DFT (PBEsol) predicts that a cobalt-for-platinum substitution (next to 4 Pt and 8 W) in orthorhombic Pt1 W1 [Amm2, no. 38] (1/18 substitution) has an energy of substitution of 0.77 eV.